Formula, Space group, System, Theory, Remark, Result
Al2In2N3P (11-20), "P3m1, no. 156", 8.5 Å thin film, TM, -, ionization energy 4.61 eV
C2MgZr3, "P6_3/mmc, no. 194", "neutral missing Mg atom (v_Mg), cell size N_atoms = 36", optPBE-vdW, -, density of states within about 0.4 eV of the Fermi level 0.555 states/eV per atom
Mo3S5Te, "Cm, no. 8", "free-standing 2D crystal, 2 ML", optB86b-vdW, doubtful, ionization energy 4.71 eV
CrH6K3 (110), "Fm-3m, no. 225", 11.9 Å thin film, MACE-MPA-0 (machine-learned potential), -, surface energy 0.41 J/m2
CrMoW (100), "P4/nmm, no. 129", 9.1 Å thin film, r2SCAN meta-GGA, -, mean distance to the nearest neighbour 2.519 Å; distance between the film's outermost nuclei 7.536 Å; shortest distance between two atoms 2.357 Å
Cd3MgS2Se2 (11-20), "R3m, no. 160", 4.2 Å thin film, DFT (PBEsol), -, ionization energy 5.99 eV
In2B2PAs3, Cm, "(010) surface, 5.6 Å film", HSE12s, -, electron affinity 4.80 eV
cubic strontium titanium oxide, -, "Gd replacing Sr (Gd_Sr), 1 out of 8", DFT (PBEsol), -, lattice constant a 3.886 Å
InMgZn (11-20), "P-6m2, no. 187", 13.9 Å thin film, DFT-LDA, -, work function 4.28 eV
Cl3K2Rb (010), "Immm, no. 71", 6.4 Å thin film, r2SCAN meta-GGA, -, surface energy 0.14 J/m2
HfTi3C3N, R3m, "Pb substituting for Ti (site 2 of 3), 16.7% Pb", r2SCAN meta-GGA, -, density of states within about 0.4 eV of the Fermi level 0.223 states/eV per atom
Ge5Sn, "P3m1, no. 156", "neutral missing Ge atom (v_Ge) (site 7 of 10), cell size N_atoms = 48", HSE06 hybrid DFT, "doubtful: the moment doesn't fit the electron count, so bands are partly filled on this k-mesh", computed gap between filled and empty levels 0.000 eV; net spin moment of the cell 1 μB; largest spin moment on one atom 0.113 μB